1. inward diffusion of N at the Ru(10-11) surface, the most weakly bound atom of an adsorbed layer of 10.6 N atoms/nm² (7 per cell), with the others left on the surface, from its most stable site on the surface to that up to 2.15 Å deep: r²SCAN+rVV10 on rescaled rev-vdW-DF2 geometries (remark: not checked against measurements; metastable, as a structure with two adatoms bonded lies lower; the highest saddle may be that of a move along the surface) overall barrier (without zero-point energy) 1.50 eV
2. Si occupying one C site near the interface between (1-100)-oriented 4H-SiC and its SiO2 overlayer, distance to interface 2 = 0.2 Å, in a-SiO2, nearest neighbors 1 × O, 3 × Si: DFT-HSE06 (remark: one site in one model; this method missed its lab check) effective correlation energy U (charge -1) 0.35 eV